Computed values

| Formula | Space group | Theory | Volume [Å³ per atom] |
|---|---|---|---|
| CaIn2O4 | Fd-3m | PET-MAD-S 1.6 (machine-learned potential) | 14.2 |